DFT results

BEEF-vdW predicts that GaIn$_{3}$P$_{4}$ (R$\bar{3}$m, no. 166) (pressure: 6 GPa) (remark: doubtful: the k-mesh, or the interpolation on it, may be too coarse) has a density of electronic states g(E) within roughly 0.2 eV on either side of the Fermi level of 0.476 states/eV per atom.

PBEsol predicts that CuNi (P3m1, no. 156) (pressure: 8 GPa) has a relative volume variation of -3.698 %.